Calculated properties

r2SCAN run on BaMg3Zn (P63/mmc) finished: worst-axis resistivity scaling figure of merit ρ_0 × λ = 19.3 ×10⁻¹⁶ Ω m²
r²SCAN+U run on Ba2Mn(OH)6 (P21/c) finished: occupation n_5p per Ba atom = 5.9, barium 5p band centre (filled states only, valence band top at zero) = -11.98 eV, occupation n_3d per Mn atom = 5.2, manganese 3d band centre (filled states only, valence band top at zero) = -2.52 eV, occupation n_2p per O atom = 5.2, oxygen 2p band centre (filled states only, valence band top at zero) = -3.88 eV